Within G0W0 with spin-orbit coupling, NaSbSe2 [R-3m, rhombohedral] is found to have a calculated band gap of 1.19 eV. Experiment gives NaSbSe2 (Fm-3m) a band gap of 1.3 eV (298 K, approximate). Within r²SCAN+rVV10, wurtzite AlSb [P63mc] is found to have a bulk modulus of 57 GPa. When AlSb (4-coordinated, F-43m) is measured, the bulk modulus is 57.3 GPa. HfTiN2 [Fd-3m, cubic] was studied in Eliashberg theory (on r²SCAN's linear response, with PBEsol's spin-orbit correction), where its coherence length without defects in r2SCAN, with any correction for spin-orbit coupling equals 39 nm, its product of λ and the phonons' mean square energy in r2SCAN, with any correction for spin-orbit coupling equals 1142 meV² and its logarithmic mean energy of the phonons that couple in r2SCAN, with any correction for spin-orbit coupling equals 27.1 meV. Ca3WO6 [R-3] was studied in r²SCAN+U, where its shear modulus equals 53 GPa and its Young's modulus equals 138 GPa. InSiS3 [P-31m, trigonal] was studied in r²SCAN+rVV10, where its lattice thermal conductivity along a at 300 K by the Boltzmann equation in r2SCAN equals 6.88 W/(m K), its lattice thermal conductivity along b at 300 K by the Boltzmann equation in r2SCAN equals 6.88 W/(m K), its lattice thermal conductivity along c at 300 K by the Boltzmann equation in r2SCAN equals 2.13 W/(m K), its free path beyond which half of the heat is carried at 300 K by the Boltzmann equation in r2SCAN equals 93.2 nm, its mean lattice thermal conductivity with one isotope of each element at 300 K by the Boltzmann equation in r2SCAN equals 5.33 W/(m K) and its share of the heat-carrying phonons' scattering that is by four-phonon collisions at 300 K by the Boltzmann equation in r2SCAN equals 6.0 %. Within r²SCAN+rVV10, InZrI3 [P-31m, trigonal] is found to have a volume of 39.4 Å³ per atom. Within DFT-PBEsol, Co2InP [Pmmn] is found to have an energy of formation of -0.47 eV per atom. Within derived from HSE06 and from r²SCAN's bands fitted to HSE06's (with spin-orbit coupling), Cd2SnGeO6 [R3, rhombohedral] (temperature: 300, bands: hse06, carriers: electrons, doping: 19) is found to have a calculated band gap with spin-orbit coupling of 3.02 eV. Within HSEsol, GeSe [P63mc] is found to have an electronic permittivity of 6.18, a lowest optical vibration at Γ of -9 cm⁻¹ and a highest vibration at Γ, with the longitudinal shift of 292 cm⁻¹. InGa3N4 [Pmn2_1, orthorhombic] was studied in DFT-r2SCAN, where its energy of formation equals -0.48 eV per atom. Within r²SCAN+rVV10, CaSnTe2 [Pm, monoclinic] (remark: without LO-TO splitting) is found to have a top optical phonon of 169 cm⁻¹. Within RPBE, HfMo3O8 [P6_3mc, hexagonal] (compare: mixture) is found to have a volume in RPBE of 12.60 Å³ per atom and a formation energy in RPBE of -2.057 eV per atom.